Simulation summary

Calculations on triclinic Au(SeO3)Cl [#2] with r2SCAN+rVV10 yield a shear modulus of 11.0 GPa, a Young's modulus of 29.0 GPa, a Poisson ratio of 0.32, a density of 5.67 g/cm³, a hydrostatic bulk modulus of 21.6 GPa and a universal anisotropy index of 3.1.